Calculated properties

We ran r2SCAN+rVV10 on Ta on the As site (Ta_{As}) in diarsenic triselenide (As₂Se₃) [C2/m, no. 12] (on the 4i site with 6 Se neighbours at a mean 2.68 Å) (remark: this charge state isn't settled) and found that its distance from the Ta atom to its nearest neighbour, Se (charge +2) is 2.46 Å, its displacement of the Ta atom from the lattice site (charge +2) is 0.04 Å, its distance from the Ta atom to its nearest neighbour, Se (charge 0) is 2.43 Å, its displacement of the Ta atom from the lattice site (charge 0) is 0.19 Å, its distance from the Ta atom to its nearest neighbour, Se (charge -2) is 2.58 Å and its displacement of the Ta atom from the lattice site (charge -2) is 0.60 Å.
We ran DFT-HSE06 on a Ta interstitial defect (Taᵢ) in zinc monoselenide (ZnSe) and found that its distance from the Ta atom to its nearest neighbour, Se (charge +3) is 2.68 Å, its distance from the Ta atom to its nearest neighbour, Zn (charge +2) is 2.73 Å and its distance from the Ta atom to its nearest neighbour, Zn (charge +1) is 2.52 Å.